Relaxed structures from a DFT study of the reaction GaH(g) → GaH* (adsorption of a growth species) on clean InN(11-20)

They can include metastable forms and reference structures, such as a clean host or a free molecule. Learned potentials proposed many of the starting structures, and made any amorphous part.

A slab (GaH17In40N40), relaxed in r2SCAN+rVV10 with the first 32 atoms held:
98
Lattice="12.2549 0 0 0 11.4112 0 0 0 25" pbc="T T F"
H 4.277 2.294 6
H 10.405 2.294 6
H 1.85 5.147 6
H 7.978 5.147 6
H 4.277 8 6
H 10.405 8 6
H 1.85 10.852 6
H 7.978 10.852 6
H 1.5 2.487 6.607
H 7.627 2.487 6.607
H 4.628 5.34 6.607
H 10.755 5.34 6.607
H 1.5 8.193 6.607
H 7.627 8.193 6.607
H 4.628 11.046 6.607
H 10.755 11.046 6.607
In 1.021 0 7.436
In 7.149 0 7.436
N 1.021 2.165 7.436
N 7.149 2.165 7.436
In 5.106 2.853 7.436
In 11.234 2.853 7.436
N 5.106 5.018 7.436
N 11.234 5.018 7.436
In 1.021 5.706 7.436
In 7.149 5.706 7.436
N 1.021 7.87 7.436
N 7.149 7.87 7.436
In 5.106 8.558 7.436
In 11.234 8.558 7.436
N 5.106 10.723 7.436
N 11.234 10.723 7.436
In 4.052 0.032 9.194
In 10.184 0.037 9.196
N 4.106 2.198 9.226
N 10.24 2.2 9.231
In 2.065 2.897 9.195
In 8.202 2.89 9.193
N 2.011 5.06 9.24
N 8.147 5.052 9.226
In 10.187 5.747 9.195
In 4.052 5.752 9.182
N 4.123 7.912 9.243
N 10.235 7.908 9.226
In 2.073 8.591 9.195
In 8.196 8.598 9.195
N 2.012 10.756 9.228
N 8.142 10.761 9.23
N 5.119 5.041 10.942
N 1.025 7.916 10.948
In 0.995 0.042 10.973
In 7.135 0.048 10.978
N 1.032 2.21 10.958
N 7.183 2.215 10.971
In 5.132 2.87 10.966
In 11.239 2.897 10.987
N 11.187 5.063 10.977
In 0.977 5.752 10.994
In 7.16 5.762 10.973
N 7.175 7.924 10.969
In 5.131 8.621 11.009
In 11.234 8.604 10.983
N 5.084 10.787 10.969
N 11.199 10.774 10.973
In 4.027 5.764 12.63
N 2.029 5.048 12.747
N 2.031 10.755 12.746
In 4.063 0.005 12.801
In 10.194 0.042 12.802
N 4.078 2.193 12.751
N 10.217 2.207 12.783
In 2.044 2.889 12.771
In 8.184 2.876 12.802
N 8.163 5.039 12.777
In 10.225 5.751 12.823
N 4.092 7.91 12.76
N 10.186 7.909 12.758
In 2.051 8.588 12.76
In 8.154 8.625 12.806
N 8.157 10.784 12.77
In 6.921 0.135 14.336
In 0.839 0.152 14.33
In 5.237 2.988 14.329
In 11.434 3.035 14.346
In 7.01 5.938 14.299
In 11.419 8.711 14.314
N 1.074 2.193 14.541
N 7.136 2.201 14.547
In 0.972 5.835 14.494
N 1.061 7.92 14.51
N 7.124 7.96 14.531
N 5.036 5.089 14.55
N 11.265 5.077 14.553
In 5.103 8.641 14.604
N 5.035 10.729 14.567
N 11.191 10.755 14.551
Ga 4.022 6.356 15.644
H 2.501 5.586 15.82

A slab (GaH17In40N40), relaxed in r2SCAN+rVV10 with the first 32 atoms held:
98
Lattice="12.2549 0 0 0 11.4112 0 0 0 25" pbc="T T F"
H 4.277 2.294 6
H 10.405 2.294 6
H 1.85 5.147 6
H 7.978 5.147 6
H 4.277 8 6
H 10.405 8 6
H 1.85 10.852 6
H 7.978 10.852 6
H 1.5 2.487 6.607
H 7.627 2.487 6.607
H 4.628 5.34 6.607
H 10.755 5.34 6.607
H 1.5 8.193 6.607
H 7.627 8.193 6.607
H 4.628 11.046 6.607
H 10.755 11.046 6.607
In 1.021 0 7.436
In 7.149 0 7.436
N 1.021 2.165 7.436
N 7.149 2.165 7.436
In 5.106 2.853 7.436
In 11.234 2.853 7.436
N 5.106 5.018 7.436
N 11.234 5.018 7.436
In 1.021 5.706 7.436
In 7.149 5.706 7.436
N 1.021 7.87 7.436
N 7.149 7.87 7.436
In 5.106 8.558 7.436
In 11.234 8.558 7.436
N 5.106 10.723 7.436
N 11.234 10.723 7.436
In 4.054 0.038 9.196
In 10.191 0.033 9.195
N 4.111 2.201 9.23
N 10.238 2.197 9.226
In 2.067 2.891 9.197
In 8.204 2.89 9.19
N 2.011 5.054 9.234
N 8.146 5.054 9.226
In 4.046 5.742 9.193
In 10.192 5.754 9.195
N 4.11 7.904 9.232
N 10.25 7.915 9.236
In 2.066 8.596 9.202
In 8.207 8.593 9.19
N 2.018 10.759 9.229
N 8.143 10.755 9.23
In 7.103 5.745 10.947
N 11.232 10.774 10.948
In 1.023 0.045 10.99
In 7.123 0.049 10.965
N 1.059 2.215 10.973
N 7.159 2.215 10.956
In 5.109 2.894 10.984
In 11.262 2.889 10.971
N 5.054 5.065 10.983
N 11.221 5.053 10.951
In 1.008 5.751 10.992
N 1.083 7.917 10.989
N 7.125 7.912 10.955
In 5.081 8.613 10.992
In 11.289 8.607 10.999
N 5.074 10.777 10.98
N 10.216 2.185 12.738
In 8.207 2.89 12.749
N 8.172 5.055 12.713
In 10.208 5.765 12.75
N 10.234 7.909 12.71
In 8.243 8.601 12.664
N 8.17 10.751 12.74
In 4.071 0.024 12.814
In 10.226 0.014 12.777
N 4.081 2.191 12.778
In 2.041 2.891 12.814
N 2.002 5.061 12.806
In 4.024 5.753 12.797
N 4.09 7.916 12.823
N 2.053 10.756 12.778
In 1.985 8.603 12.877
In 0.801 0.129 14.34
In 7.017 0.212 14.308
In 5.27 3.03 14.328
In 11.406 2.999 14.329
In 6.984 5.775 14.288
In 5.339 8.708 14.345
In 0.765 5.922 14.362
N 7.192 2.254 14.528
N 11.134 5.035 14.534
N 5.15 10.74 14.549
N 11.171 10.756 14.534
N 1.049 2.179 14.554
N 5.064 5.087 14.559
N 7.326 7.872 14.559
N 0.874 7.962 14.558
In 11.091 8.643 14.657
Ga 8.78 7.995 15.883
H 8.158 7.584 17.271

A slab (GaH17In40N40), relaxed in r2SCAN+rVV10 with the first 32 atoms held:
98
Lattice="12.2549 0 0 0 11.4112 0 0 0 25" pbc="T T F"
H 4.277 2.294 6
H 10.405 2.294 6
H 1.85 5.147 6
H 7.978 5.147 6
H 4.277 8 6
H 10.405 8 6
H 1.85 10.852 6
H 7.978 10.852 6
H 1.5 2.487 6.607
H 7.627 2.487 6.607
H 4.628 5.34 6.607
H 10.755 5.34 6.607
H 1.5 8.193 6.607
H 7.627 8.193 6.607
H 4.628 11.046 6.607
H 10.755 11.046 6.607
In 1.021 0 7.436
In 7.149 0 7.436
N 1.021 2.165 7.436
N 7.149 2.165 7.436
In 5.106 2.853 7.436
In 11.234 2.853 7.436
N 5.106 5.018 7.436
N 11.234 5.018 7.436
In 1.021 5.706 7.436
In 7.149 5.706 7.436
N 1.021 7.87 7.436
N 7.149 7.87 7.436
In 5.106 8.558 7.436
In 11.234 8.558 7.436
N 5.106 10.723 7.436
N 11.234 10.723 7.436
In 4.06 0.037 9.198
In 10.179 0.038 9.189
N 4.116 2.2 9.235
N 10.236 2.202 9.226
In 2.08 2.89 9.193
In 8.191 2.901 9.195
N 2.016 5.053 9.231
N 8.134 5.061 9.237
In 4.06 5.743 9.201
In 10.176 5.74 9.19
N 4.109 7.906 9.229
N 10.24 7.902 9.231
In 2.074 8.597 9.196
In 8.192 8.592 9.195
N 2.016 10.76 9.231
N 8.144 10.756 9.226
In 11.279 2.893 10.947
N 7.151 7.92 10.948
In 1.018 0.043 10.984
In 7.12 0.036 10.97
N 1.072 2.214 10.983
N 7.161 2.2 10.951
In 5.119 2.899 10.993
N 5.044 5.063 10.988
N 11.258 5.06 10.955
In 1.047 5.762 10.992
In 7.093 5.753 11
N 1.054 7.927 10.979
In 5.106 8.602 10.99
In 11.26 8.608 10.966
N 5.068 10.771 10.975
N 11.223 10.775 10.956
In 10.175 0.037 12.749
N 10.209 2.204 12.713
N 8.15 5.055 12.709
In 10.14 5.748 12.665
N 10.215 7.898 12.743
N 8.167 10.741 12.735
In 4.085 0.037 12.816
N 4.123 2.207 12.806
In 2.101 2.902 12.795
In 8.172 2.911 12.751
N 2.039 5.064 12.822
N 4.076 7.902 12.776
In 2.059 8.586 12.813
In 8.158 8.571 12.777
N 2.045 10.753 12.779
In 4.144 5.749 12.877
In 6.975 0.143 14.327
In 0.854 0.183 14.327
In 11.393 2.931 14.287
In 0.795 5.858 14.347
In 5.327 8.684 14.339
In 11.373 8.773 14.307
In 5.362 3.067 14.363
N 7.246 2.179 14.533
N 0.983 7.89 14.55
N 7.211 7.899 14.533
N 11.189 10.813 14.528
N 1.059 2.24 14.557
N 11.061 5.027 14.564
N 5.257 5.107 14.558
N 5.076 10.734 14.556
In 7.295 5.784 14.658
Ga 9.62 5.213 15.895
H 10.262 4.961 17.31

A slab (GaH17In40N40), relaxed in r2SCAN+rVV10 with the first 32 atoms held:
98
Lattice="12.2549 0 0 0 11.4112 0 0 0 25" pbc="T T F"
H 4.277 2.294 6
H 10.405 2.294 6
H 1.85 5.147 6
H 7.978 5.147 6
H 4.277 8 6
H 10.405 8 6
H 1.85 10.852 6
H 7.978 10.852 6
H 1.5 2.487 6.607
H 7.627 2.487 6.607
H 4.628 5.34 6.607
H 10.755 5.34 6.607
H 1.5 8.193 6.607
H 7.627 8.193 6.607
H 4.628 11.046 6.607
H 10.755 11.046 6.607
In 1.021 0 7.436
In 7.149 0 7.436
N 1.021 2.165 7.436
N 7.149 2.165 7.436
In 5.106 2.853 7.436
In 11.234 2.853 7.436
N 5.106 5.018 7.436
N 11.234 5.018 7.436
In 1.021 5.706 7.436
In 7.149 5.706 7.436
N 1.021 7.87 7.436
N 7.149 7.87 7.436
In 5.106 8.558 7.436
In 11.234 8.558 7.436
N 5.106 10.723 7.436
N 11.234 10.723 7.436
In 4.055 0.038 9.193
In 10.188 0.036 9.195
N 4.11 2.2 9.228
N 10.238 2.2 9.228
In 2.069 2.892 9.194
In 8.201 2.898 9.188
N 2.013 5.054 9.232
N 8.139 5.061 9.236
In 4.052 5.741 9.194
In 10.186 5.751 9.195
N 4.111 7.903 9.228
N 10.251 7.913 9.241
In 2.068 8.596 9.198
In 8.207 8.591 9.191
N 2.018 10.759 9.228
N 8.145 10.753 9.227
In 1.014 0.044 10.981
In 7.129 0.047 10.965
N 1.047 2.213 10.965
N 7.164 2.211 10.952
In 5.117 2.895 10.976
In 11.255 2.899 10.973
N 5.07 5.063 10.972
N 11.214 5.065 10.961
In 7.116 5.747 10.988
In 1.008 5.753 10.985
N 1.067 7.918 10.979
N 7.156 7.916 10.964
In 5.109 8.606 10.974
In 11.274 8.605 11.005
N 5.083 10.77 10.967
N 11.223 10.771 10.955
N 4.073 2.182 12.75
N 8.159 5.046 12.749
In 8.228 8.615 12.712
N 8.178 10.77 12.744
In 4.071 0.022 12.792
In 10.222 0.035 12.779
N 10.221 2.2 12.751
In 2.046 2.897 12.789
In 8.198 2.885 12.753
N 2.03 5.061 12.776
In 4.066 5.742 12.795
In 10.191 5.755 12.767
N 4.102 7.904 12.784
N 10.233 7.914 12.76
In 2.032 8.596 12.829
N 2.048 10.754 12.764
In 0.829 0.16 14.326
In 7.001 0.199 14.315
In 5.24 2.999 14.325
In 11.409 3.023 14.335
In 0.815 5.902 14.342
In 5.326 8.716 14.307
N 1.057 2.206 14.545
N 7.175 2.244 14.526
N 11.169 5.064 14.538
In 7.035 5.647 14.462
N 7.263 7.877 14.528
In 11.278 8.693 14.532
N 5.12 10.749 14.541
N 11.191 10.784 14.538
N 5.056 5.05 14.553
N 0.997 7.939 14.554
H 9.967 8.149 15.855
Ga 8.448 7.301 15.985

A slab (GaH17In40N40), relaxed in r2SCAN+rVV10 with the first 32 atoms held:
98
Lattice="12.2549 0 0 0 11.4112 0 0 0 25" pbc="T T F"
H 4.277 2.294 6
H 10.405 2.294 6
H 1.85 5.147 6
H 7.978 5.147 6
H 4.277 8 6
H 10.405 8 6
H 1.85 10.852 6
H 7.978 10.852 6
H 1.5 2.487 6.607
H 7.627 2.487 6.607
H 4.628 5.34 6.607
H 10.755 5.34 6.607
H 1.5 8.193 6.607
H 7.627 8.193 6.607
H 4.628 11.046 6.607
H 10.755 11.046 6.607
In 1.021 0 7.436
In 7.149 0 7.436
N 1.021 2.165 7.436
N 7.149 2.165 7.436
In 5.106 2.853 7.436
In 11.234 2.853 7.436
N 5.106 5.018 7.436
N 11.234 5.018 7.436
In 1.021 5.706 7.436
In 7.149 5.706 7.436
N 1.021 7.87 7.436
N 7.149 7.87 7.436
In 5.106 8.558 7.436
In 11.234 8.558 7.436
N 5.106 10.723 7.436
N 11.234 10.723 7.436
In 4.054 0.045 9.188
In 10.186 0.039 9.194
N 4.116 2.209 9.236
N 10.242 2.201 9.232
In 2.069 2.898 9.195
In 8.202 2.888 9.194
N 2.004 5.06 9.241
N 8.144 5.051 9.228
In 4.048 5.738 9.191
In 10.187 5.743 9.198
N 4.11 7.9 9.227
N 10.237 7.906 9.228
In 2.067 8.594 9.195
In 8.2 8.597 9.194
N 2.017 10.759 9.228
N 8.145 10.759 9.228
In 1 0.046 10.973
In 7.137 0.043 10.976
N 1.041 2.212 10.961
N 7.185 2.21 10.972
In 5.139 2.894 10.988
In 11.247 2.9 10.985
N 5.099 5.063 10.964
N 11.187 5.065 10.978
In 0.982 5.752 11.005
In 7.146 5.753 10.975
N 1.032 7.919 10.955
N 7.172 7.918 10.967
In 5.126 8.606 10.965
In 11.241 8.602 10.981
N 5.091 10.77 10.952
N 11.208 10.771 10.965
N 4.096 2.193 12.749
In 4.027 5.761 12.712
N 4.077 7.917 12.744
N 8.182 10.74 12.75
In 4.057 0.033 12.753
In 10.209 0.045 12.789
N 10.225 2.208 12.776
In 2.063 2.902 12.767
In 8.189 2.889 12.795
N 2.022 5.061 12.76
N 8.153 5.052 12.784
In 10.223 5.744 12.83
N 10.207 7.901 12.764
In 2.033 8.593 12.779
In 8.184 8.581 12.792
N 2.034 10.758 12.75
In 7.014 0.146 14.325
In 0.846 0.171 14.334
In 11.44 3.049 14.342
In 6.928 5.864 14.307
In 11.427 8.719 14.326
In 5.254 8.758 14.314
N 1.086 2.211 14.538
In 5.221 2.796 14.462
N 4.992 5.025 14.528
In 0.977 5.84 14.533
N 1.064 7.931 14.538
N 7.135 7.897 14.541
N 5.08 10.803 14.526
N 11.198 10.765 14.545
N 7.199 2.196 14.553
N 11.258 5.086 14.554
H 2.289 5.297 15.854
Ga 3.809 4.45 15.988
